Calculated properties

## trigonal CrNbVO6 (P312)
PBE results
total magnetic moment per atom: 0.44 μ_B/atom

## monoclinic Cu2Cr2B2O11 (C2/m)
PBE results
E_f: -1.58 eV per atom

## hexagonal Hf2V3Ru (P63/mmc)
r2SCAN results
ρ_calc: 10.50 g/cm³
energy above the convex hull of competing phases: -36 meV/atom
cohesive energy: 5.83 eV per atom
density of states at the Fermi energy: 0.60 per eV per atom

## K2NiF4-type Rb2NiF4
r2SCAN+rVV10 results
computed E_g: 3.31 eV

## hexagonal TiH (P63/mmc)
r2SCAN results
remark: the magnetic order is undecided
total magnetic moment per atom: 0.26 μ_B/atom

## Cu2Mg2Se2S (R3m)
HSEsol results
computed E_g^dir: 1.94 eV
ρ_calc: 4.97 g/cm³
energy above the convex hull of competing phases: 21 meV/atom

## Ba3MnS5 (P63/m)
r2SCAN results
ρ_calc: 4.49 g/cm³
energy above the convex hull of competing phases: 51 meV/atom
cohesive energy: 4.53 eV per atom

## orthorhombic Cs2SrCaBi2 (Pmc21)
r2SCAN+rVV10 results
total magnetic moment per atom: 0.00 μ_B/atom

## rhombohedral VMn4CoGa2 (R3m)
r2SCAN results
E_f: -0.20 eV per atom

## orthorhombic CaPtO3 (Cmcm)
r2SCAN+rVV10 results
ρ_calc: 8.32 g/cm³
energy above the convex hull of competing phases: -36 meV/atom
cohesive energy: 5.23 eV per atom

## orthorhombic CeNi5Ge3 (Cmcm)
r2SCAN results
ρ_calc: 8.20 g/cm³
energy above the convex hull of competing phases: 3 meV/atom
cohesive energy: 4.82 eV per atom
density of states at the Fermi energy: 0.53 per eV per atom

## chalcopyrite CuAlSe2
HISS results
HISS-predicted energy gap: 2.83 eV
computed HISS minimum direct gap minus fundamental gap: 0.00 eV
experiment: band gap 2.67 eV (chalcopyrite, 298 K)